Simulation summary

We ran DFT (PBEsol) on Ga substituting for Pt in Ru3Pt2 (space group I4/mmm) (1 in 10) and found that its substitution energy is -0.48 eV.

We ran DFT (r2SCAN) on Ta on the Zr site (Ta$_{Zr}$) in Cu$_{5}$Zr (space group #191) (1 of 6 replaced) and found that its substitution energy is 1.86 eV.

We ran WC on a neutral Cu interstitial (Cu$_{i}$) in tetragonal AgCl$_{2}$Cs (32 atoms/cell) (remark: doubtful) and found that its net spin moment of the cell is 0.002 μB and its largest spin moment on one atom is 0.000 μB.

When CrCu$_{8}$(100) surface (space group #139) (t$_{film}$ = 7.6 Å) is calculated with HISS, the work function is 4.31 eV.

When a (001) thin film of GdP (thickness ≈ 8 Å, La substituted for the outermost Gd) is calculated with DFT (PBEsol), the largest spin moment on one atom is 6.797 μB.

We ran AM05 on Ca$_{2}$Mg$_{9}$Sr (space group #166) and found that its density of states within about 0.4 eV of the Fermi level is 0.607 states/eV per atom.

We ran r²SCAN+rVV10 on Ag on the Pd site (Ag$_{Pd}$) (site 2 of 3) in Pd$_{5}$Pt (space group #187) (1 of 45 replaced) (remark: doubtful: it includes the strain energy of another functional's geometry) and found that its substitution energy is -0.10 eV.

We ran DFT (LDA) on Be$_{7}$Cu$_{8}$Fe (space group #227) (long dopant–dopant distance) (remark: doubtful: it includes the strain energy of another functional's geometry) and found that its interaction energy of the pair (negative for attraction) is 0.256 eV.

When FeHf$_{3}$Mn$_{2}$ (space group #123) is calculated with PBEsol+DMFT, the largest lasting moment of a d shell in the paramagnet is 0.610 μB, the largest instantaneous moment of a d shell is 1.949 μB and the mass enhancement of the quasiparticles is 1.525.

We ran HISS on SrZn2F6 (space group C2/m) and found that its electron effective mass is 0.56 m_e.

When AgS$_{2}$Y(100) surface (space group #5) (t$_{film}$ = 16.6 Å) is calculated with TASK, the ionization potential is 6.20 eV.

When a freestanding sheet of BrOSc (space group #59) (3 layers thick) is calculated with r²SCAN+D3(BJ) (remark: doubtful: the cell may not be fully relaxed), the height between the outermost atoms is 23.08 Å and the mean spacing of the layers is 8.642 Å.